Crystal  Theory  Remark  Result
P-3m1 CaMg2Bi2(0001) on F-43m GaAs(100), fit 4  r2SCAN+rVV10 with HSE06 band edges  -  VBO (CaMg<sub>2</sub>Bi<sub>2</sub> − GaAs) 0.537 eV; CBO (CaMg<sub>2</sub>Bi<sub>2</sub> − GaAs) -0.198 eV
P-3m1 CaMg<sub>2</sub>Bi<sub>2</sub>(10-11) on P-4m2 InGaSb<sub>2</sub>(001) [zincblende (100)]  r2SCAN+rVV10 with HSE06 band edges  -  VBO (CaMg<sub>2</sub>Bi<sub>2</sub> − InGaSb<sub>2</sub>) 0.252 eV; CBO (CaMg<sub>2</sub>Bi<sub>2</sub> − InGaSb<sub>2</sub>) 0.710 eV
Mo<sub>2</sub>N(100) covered by CuAu(101)  r2SCAN+rVV10  -  work of separation W<sub>sep</sub> 2.81 J/m2; min(W<sub>sep</sub>, 2γ_metal) 2.81 J/m2; contact angle (CA) 4.29 °; interfacial separation 2.32 Å
Fm-3m HfO2(111) on P-3m1 HfS2(0001), fit 2  r2SCAN+rVV10 with HSE06 band edges  -  VBO (HfO<sub>2</sub> − HfS<sub>2</sub>) -0.905 eV; CBO (HfO<sub>2</sub> − HfS<sub>2</sub>) 2.68 eV
F-43m SiC(110) on F-43m ScNiSb(110)  r2SCAN+rVV10 with HSE06 band edges  -  VBO (SiC − ScNiSb) -1.43 eV; CBO (SiC − ScNiSb) 0.436 eV
I-42d CaGeN<sub>2</sub>(001) with a Fm-3m Pd(100) overlayer  r2SCAN+rVV10  this method failed a lab check: work of separation  work of separation W<sub>sep</sub> 2.67 J/m2
F-43m BeTe(110) on P-4m2 InGaP<sub>2</sub>(112) [zincblende (110)]  r2SCAN+rVV10 with HSE06 band edges  -  VBO (BeTe − InGaP<sub>2</sub>) 0.136 eV; CBO (BeTe − InGaP<sub>2</sub>) 0.739 eV
P6<sub>1</sub> In<sub>2</sub>Se<sub>3</sub>(10-10) with a Fm-3m Ag(110) overlayer  r2SCAN+rVV10  -  shortest film–substrate distance 2.59 Å; interface dipole -0.926 eV